DFT results

We ran hybrid DFT (HSE06) on the (001) facet of orthorhombic Zr₆N₂O in Pnnm, orthorhombic (14.6 Å film) and found that its theoretical band gap is 0.00 eV.
We ran DFT (r2SCAN) on the (100) surface of CeNi2P2 in I4/mmm (5.8 Å film) and found that its theoretical band gap is 0.00 eV.
We ran DFT (PBEsol) on the neutral bromine vacancy in a sheet of BiSeBr (36-atom cell) (remark: doubtful: differences from other cells or methods may come from unequal k-meshes, smearings or other settings) and found that its max. atomic spin moment ms is 0.091 Bohr magnetons.
We ran hybrid DFT (HSE06) on the (001) surface of PtCu4 in I4/m (5.5 Å film) and found that its theoretical band gap is 0.00 eV.